Calculated properties

the (100) Mg$_3$Hg$_2$Se$_5$ surface (#119) (6.4 Å thick layer) was studied in HISS, where its calculated smallest direct gap equals 2.168 eV.